First-principles data

Task: estimate the HSE06 hybrid DFT result for hydrogen at an interstitial site near the interface of nitrided SiO2 with the polar basal faces of 4H-SiC (1.0 Å into the amorphous SiO2 from interface 2, the C face, (000-1), of 4H-SiC against nitrided SiO2, bonded to 1 O at charge +1, bonded to 1 O at charge -1) (remark: one site in one model; the H stays a proton, with its electrons on the stack's own atoms; this method missed its lab check).
Answer: thermodynamic charge-state transition energy (+1/0) measured from the valence band top of 4H-SiC 0.72 eV, +1/0 transition level below the CBM of 4H-SiC 2.42 eV, (+1/0) charge transition level above the VBM of amorphous SiO2 3.00 eV, separation between the amorphous SiO2 conduction-band edge and the +1/0 trap level, E_C − E_t 4.48 eV, thermodynamic charge-state transition energy (0/-1) measured from the valence band top of 4H-SiC 1.39 eV and 0/-1 transition level below the CBM of 4H-SiC 1.74 eV